[DFT-r2SCAN] LaBiAl2O6 (space group R32, no. 155), +1.5% biaxial strain in the (0001) plane: directionally averaged hole effective mass (harmonic mean) = 1.716 m0
[DFT-PBEsol] ZrSi5N8 (space group I-4, no. 82): static dielectric constant κ = 16.3